Computed values

At the DFT-HSE06 level, an O vacancy in a stack of monoclinic HfO2(010) between TiN(001) electrodes with 7.5 more O per nm² (6.7 Å from the electrode's outer plane at interface 2, in the monoclinic HfO2, at a site bonded to 3 Hf, 9.4×10¹³ per cm²) (remark: one site in one model) shows a charge state at the electrode's Fermi level of 2 e, a number of Bader electrons that the electrode gains from the defect of 0.76 and a shortest distance across the vacancy, Hf-Hf of 3.68 Å.